SnCaN₂ (space group P6₃/mmc) by r2SCAN -> EB of the lowest-lying exciton with ionic screening included 0.0060 eV, ground-state exciton radius with lattice screening 56.4 Å, fraction of the lowest exciton's binding energy lost to lattice screening 87 %, phonon energy at which the cumulative ionic screening reaches 90% of its total 77 meV